{"formula": "Ca3NiP4 (calcium nickel phosphide)", "sg": "Immm, No. 71", "xc": "DFT-r2SCAN", "principal component of the electric field gradient at the nickel site [×10²¹ V/m²]": -9.20, "EFG asymmetry (Ni)": 0.10, "absolute value of the nuclear quadrupole coupling constant of nickel [MHz]": 36.0, "highest NQR transition frequency for Ni [MHz]": 18.0, "principal component of the electric field gradient at the phosphorus site [×10²¹ V/m²]": 9.36, "EFG asymmetry (P)": 0.58}